Simulation summary

[r²SCAN] LaAuZnGe [Cmcm]: crystallographic density Dx = 9.00 g/cc, E_hull (compound itself excluded from the hull) = 45 meV per atom, E_coh per atom = 3.89 eV atom⁻¹, D(EF) = 0.60 per eV per atom
[HSEsol] Rb2LiIrBr6 [P-3m1]: V/N = 30 Å^3/atom